DFT results

formula  symmetry  method  result  lab value
Sc<sub>3</sub>N<sub>2</sub>  P-3m1  DFT-HSE06  N(E) within ~0.2 eV of E<sub>F</sub> 0.259 states/eV per atom; G<sub>VRH</sub> 85.43 GPa; E<sub>VRH</sub> 211.2 GPa; C<sub>11</sub> 321.2 GPa; C<sub>12</sub> 76.58 GPa; C<sub>13</sub> 42.74 GPa  -
trititanium aluminide  Pmmn  DFT-r2SCAN  electrical resistivity at 300 K 76.0 micro-ohm cm  Ti3Al (P63/mmc): resistivity = 210 μΩ cm